According to sX-LDA, monoclinic K2PdHg2Cl8 (space group C2/m) ((100)-plane biaxial strain: +1.5%) has a calculated band gap E_g of 3.39 eV.

At the HSEsol level, rhombohedral Ti3VWN5 (space group R3m) shows a calculated band gap E_g of 0.00 eV.